Calculated properties

Compound; Case; Functional; Remark; Change in transition-state energy from the clean surface, with both energies relative to the gas [eV]
breakdown of Ru(PF3)5* into Ru(PF3)4* and PF3* on an Ru(0001) surface carrying a preadsorbed I layer of 2.5 atoms per nm²; 1.59 nm² cell; r2SCAN+rVV10//rev-vdW-DF2; "the same calculation in rev-vdW-DF2 missed its lab check on clean surfaces' barriers; the layer has a lower arrangement that the search missed; the search may have missed a lower arrangement of the layer; the saddle is mainly another motion than the bond's breaking; a reactant or product has no intact minimum; the clean surface's value is doubtful; further bonds break past the saddle"; 0.01
SiCl3I* → SiCl3* + I* on Si-terminated C54-TiSi2(111) (8.8 preadsorbed Si/nm²); 1.36 nm² cell; RPBE//rev-vdW-DF2; it binds differently on the clean surface; 0.34
reaction Ir(EtCp)(cod)* → Ir(cyclo[C(CHCH3)CHCHCHCH])(cod)* + H* on Ir(111) precovered with 0.6 (EtCp) per nm²; 1.61 nm² cell, cod: 1,5-cyclooctadiene; optB88-vdW//rev-vdW-DF2; "the same calculation in rev-vdW-DF2 missed its lab check on clean surfaces' barriers; it binds differently on the clean surface"; 0.25
the reaction HCOOH* → HCOO* + H* on Rh(111) precovered with 6.0 CO per nm²; 1.01 nm² cell; r2SCAN+rVV10//rev-vdW-DF2; "the same calculation in rev-vdW-DF2 missed its lab check on clean surfaces' barriers; the slab's lower magnetic state isn't used; the clean surface's value is doubtful"; -0.11